* zinc-blende AlAs, Mg_Al, charge -1: PBEsol distance from Mg to As (the 4 nearest As) 2.55 Å, stretching force constant between Mg and As (the 4 nearest As) 4.7 eV/Å²